Computed values

Formula & Theory & Remark & Result \\
\hline
a single Co adatom on Al(111) with Ga in a quarter of its top layer & RPBE & not checked against measurements; the adatom is metastable, as it's lower once it enters or rearranges the surface; functionals disagree on its spin; the added element's arrangement is assumed & lowest hopping diffusion barrier 0.365 eV; activation barrier for atomic exchange between the adatom and the surface layer 0.150 eV \\
adsorbed Mn monomer on compressively strained Pt(111) (3%, biaxial) & PBEsol & not checked against measurements & lowest hopping diffusion barrier 0.134 eV \\
adsorbed Co monomer on compressively strained Ir(111) (1.5%, biaxial) & r2SCAN+rVV10 & not checked against measurements & lowest hopping diffusion barrier 0.186 eV \\
single vanadium atom on the (110) face of tantalum & PBEsol & the same calculation in r2SCAN+rVV10 missed its lab check on barriers & lowest hopping diffusion barrier 0.377 eV \\
a single Ag adatom on Cu(110) under 3% of biaxial compression & PBEsol & not checked against measurements & lowest hopping diffusion barrier 0.295 eV; E$_{a}$ for hopping along the second-fastest diffusion direction 0.940 eV; activation barrier for atomic exchange between the adatom and the surface layer 0.317 eV \\
single zirconium atom on the (10$\bar{1}$0) face of ruthenium & RPBE & the same calculation in r2SCAN+rVV10 missed its lab check on barriers; the program warned about an electronic state; the slab's magnetism may be an artefact & lowest hopping diffusion barrier 0.059 eV; E$_{a}$ for hopping along the second-fastest diffusion direction 1.073 eV \\